First-principles data

r²SCAN ΔSCF on r²SCAN+rVV10 geometries run on bare a-InGaZnO4, surface Ga atom (bonded to 3 O, and to C of the adsorbate; 1.9 Å below the adsorbate-free surface's top heavy atom) beside intact adsorbed hexafluorobutadiene, adsorbed at an areal density of 0.86/nm² (remark: its lab check passed, but had no case like this; one small patch, and a learned potential made the glass; a bond of the surface opens) finished: XPS chemical shift of Ga 2p3/2 from the substrate component = -0.14 eV, initial-state part of BE(Ga 2p3/2) − BE(substrate Ga 2p3/2) = -0.07 eV, Ga 2p3/2 XPS shift due to final-state effects, measured from the substrate's own peak = -0.07 eV